Calculated properties

- non-crystalline In-Ga oxide of metal composition In:Ga = 1:1, O atom (bonded to 1 In and 2 Ga; to 2 In and 2 Ga without the defect; 2.46 Å from the defect) at an O vacancy holding one H (charge +1; as H on metal; the missing O was bonded to 1 In and 2 Ga; nearest metals Ga at 1.9 Å, In at 2.3 Å, Ga at 2.8 Å, In at 3.5 Å and In at 3.6 Å): DFT-r2SCAN (remark: such values missed their lab check; a learned potential made the glass) ¹⁷O quadrupolar coupling constant C_Q 5.39 MHz, electric-field-gradient (EFG) asymmetry η 0.57
- GaN, point defect Rh_{Ga}, charge +1, spin 1/2, about C1 symmetry, nucleus: N with 3 Ga at 1.94 to 1.99 Å and 1 Rh at 1.98 Å, 1.98 Å from the atom with the most spin: PBEsol on HSE06 geometries isotropic hyperfine parameter A_iso of ¹⁴N 14.4 MHz, ¹⁴N anisotropic hyperfine constant b (A∥ = a + 2b) 6.54 MHz, CQ(¹⁴N) 1.26 MHz, Voronoi spin population of the atom 0.127 electrons
- alpha-quartz SiO2 in P3221, Sn_{Si}–Sn_{Si} complex, charge -1, spin 1/2, about C1 symmetry, nucleus: Si with 4 O at 1.59 to 1.62 Å, 4.89 Å from the atom with the most spin: DFT-HSE06 (remark: a lower, rearranged state exists; the isotropic part lacks core polarization) eigenvalue of A(²⁹Si) closest to zero -21.0 MHz, ²⁹Si hyperfine parameter A2 (principal values ordered by magnitude) -21.1 MHz, ²⁹Si A-tensor eigenvalue of greatest magnitude -25.2 MHz
- clean Si0.5Ge0.5(100)-p(2×2) with buckled dimers, surface Ge atom (bonded to 2 Si and Ge, and to C of the adsorbate; 0.5 Å below the adsorbate-free surface's top heavy atom) beside intact adsorbed acetylacetone (enol), coverage = 0.82/nm2: HSE06 ΔSCF on r²SCAN+rVV10 geometries (remark: one random arrangement of the alloy; a 3p hole stands in for the 3d one) Ge 3d5/2 BE (vs. E_vac of the adsorbate-free surface, one-point calibration to experiment) 33.92 eV, Ge 3d5/2 binding energy shift relative to the substrate peak -0.02 eV
- baddeleyite-type HfO2, Y_{Hf}–N_{O} complex, charge +3, spin 1/2, on the O site with 3 Hf at a mean 2.08 Å, about C1 symmetry, nucleus: Y with 6 O at 2.11 to 2.30 Å and 1 N at 2.95 Å, part of the defect, 2.95 Å from the atom with the most spin: PBEsol on HSE06 geometries Voronoi spin population of the atom 0.000 electrons
- dissociation of adsorbed N2 into 2 N adatoms on Ru(10-15) with NH preadsorbed at 8.9 nm⁻², simulation cell of 1.35 nm² in the surface plane: harmonic transition-state theory on RPBE//rev-vdW-DF2 (remark: the layer rearranges into a higher form than its reference, and a lower one may exist; the barrier may be too high, as the path starts above the reactants' lowest state) log10 of the reverse rate constant in s⁻¹ at 300 °C, per site at unit coverages 9.8
- Zn replacing Cu at the coincidence interface between the Al-terminated (001) face of θ-phase CuAl2 and a graphene bilayer, a single solute atom per 1.08 nm², 3:20 in-plane cell ratio, misoriented by 15°, graphene strained 3.5%/-0.4%: r²SCAN+rVV10 (remark: not checked against measurements; an idealized interface, with no sites tried inside the graphene) min E_seg vs. substitutional solute in bulk CuAl2 (E_seg < 0: segregation favored) -0.08 eV
- amorphous In-Ga-Zn oxide (In:Ga:Zn = 1:1:4), Zn atom (bonded to 4 O; 3.31 Å from the defect) at an O vacancy with one H 3.4 Å away (charge -1; as H on metal; the missing O was bonded to 1 Ga and 2 Zn; the metals nearest to the vacant site are Zn at 1.6 Å, Zn at 1.7 Å, Zn at 2.1 Å, Zn at 2.2 Å and Zn at 3.3 Å): HSE06 on r²SCAN geometries (remark: such values missed their lab check; a learned potential made the glass; it may ionize in a larger cell; metals trap two of the electrons, and in HSE06 such forms are almost never as stable as charge +1; includes a lasting rearrangement of the glass) C_Q (e²qQ/h) of ⁶⁷Zn 21.2 MHz
- clean In0.5Ga0.5As(110), recoil ejection of Ga from the surface, Ga recoil of 7.027 eV, one trajectory, polar 25° from the outward normal, azimuth random among open directions, Ga 0.84 Å below the topmost atom with 3 bonds to surface As atoms, 1.46 nm² cell, 0 K: r²SCAN molecular dynamics normal translational energy En of Ga at time 13.35 fs 5.24 eV, normal translational energy En of Ga at time 26.7 fs 4.15 eV, normal translational energy En of Ga at time 44.28 fs 3.36 eV, normal translational energy En of Ga at time 60.37 fs 3.02 eV, normal translational energy En of Ga at time 77.48 fs 2.57 eV, normal translational energy En of Ga at time 99.28 fs 2.04 eV
- alpha-Al2O3 in R-3c, point defect Ta_{Al}, spin state with total moment 1 μB for defect charge +1 and 2 μB for defect charge 0: DD-r²SCAN (remark: such values missed their lab check) E_rel (q = +1, from the q = 0 geometry) 1.23 eV, Huang–Rhys factor in charge state +1, starting from the geometry of charge state 0 16, effective harmonic phonon energy of the q = +1 potential energy curve in the +1/0 configuration coordinate diagram 71 meV, E_rel (q = 0, from the q = +1 geometry) 1.24 eV, Huang–Rhys factor in charge state 0, starting from the geometry of charge state +1 16, effective harmonic phonon energy of the q = 0 potential energy curve in the +1/0 configuration coordinate diagram 67 meV
- AlN, point defect Ru_{Al}, charge +2, spin 1/2, about Cs symmetry, nucleus: Al with 4 N at 1.86 to 1.96 Å, 3.05 Å from the atom with the most spin, mean of 2 alike: PBEsol on HSE06 geometries (remark: the isotropic part lacks core polarization) ²⁷Al Fermi contact coupling A_iso 4.95 MHz, ²⁷Al dipolar hyperfine coupling b (A∥ = a_iso + 2b) 1.15 MHz
- Si–C bond cleavage by aqueous F⁻ in the low-k organosilicate cluster model Si(OH)3-CH3, 2 additional explicit water molecules, 1 M etchant, associative mechanism: ωB97M-V/C-PCM//B3LYP-D4 (remark: this method missed its lab check) Gibbs free energy of association of the separated reactants into the reactant complex at 25 °C -4.7 kJ mol⁻¹, ΔG‡(TS1) vs. separated reactants (Si–F formation, 25 °C) 43.2 kJ mol⁻¹, free energy ΔG of the reaction intermediate referenced to infinitely separated reactants (adduct, 25 °C) 26.6 kJ mol⁻¹, free energy of the second transition state (Si–C bond breaking and hydrogen transfer) relative to the isolated reactants at 25 °C 139.9 kJ mol⁻¹, ΔG(separated reactants → product complex) at 25 °C -66.6 kJ mol⁻¹
- clean ZnS(110) in the B3 (zinc-blende) structure, etch step *ZnF + HF(g) → *ZnF-F + H (on 1 S) (HF splitting its H-F bond; once the site has reacted with 1 HF), lateral cell area of 1.22 nm²: r²SCAN+rVV10 (remark: not checked against measurements; a barrierless path may exist; a higher saddle may lie on the way; the saddle covers only a later part of the step; the saddle covers only part of the step) transition-state energy relative to the final state, ETS − EFS 0.29 eV
- reaction Ti(CH3)2Cp2* → Ti(CH3)Cp2* + CH3* on Si-terminated C54-TiSi2(111) precovered with 8.8 Cl per nm², simulation cell of 1.82 nm² in the surface plane: harmonic transition-state theory on RPBE//rev-vdW-DF2 (remark: the surface itself rearranges; the layer rearranges into a lower form than its reference; the barrier may be far too high, as the path may not begin at the reactant's lowest pose; counts from the reactant's rearranged layer; the top may be too high, as its layer is in a higher form than the reactant's; may include a further rebuilding of the surface; no saddle, and the path may rise further; may be too fast, as any rise to the separated fragments isn't counted; the reactant is unbound in this method, so this means little) lg(k_fwd/s⁻¹) at 200 °C 3.2, lg(k_fwd/s⁻¹) at 300 °C 4.9, lg(k_fwd/s⁻¹) at 400 °C 6.1
- C on O's site with added H near the interface of amorphous Al2O3 on amorphous InGaZn4O7, 6.6 Å into the amorphous InGaZn4O7 from interface 1: DFT-r2SCAN (remark: one site in one model; one charge is only metastable; the passivant doesn't stay bonded at the defect; includes a wider rearrangement of the stack; an unsure charge correction; its depth differs with its charge; the same calculation in HSE06 missed its lab check) +5/+4 trap level above the valence band edge of amorphous InGaZn4O7 2.47 eV
- monoclinic ZrO2 in P21/c, O_{i}–Cl_{O} complex, charge -2, spin 1/2, on the O site with 3 Zr at a mean 2.09 Å, about C1 symmetry, nucleus: Cl with 4 Zr at 2.46 to 2.79 Å and 6 O at 2.52 to 2.81 Å, part of the defect, 2.48 Å from the atom with the most spin: PBEsol on HSE06 geometries quadrupolar coupling constant CQ of chlorine-35 11.7 MHz, Voronoi spin population of the atom 0.014 electrons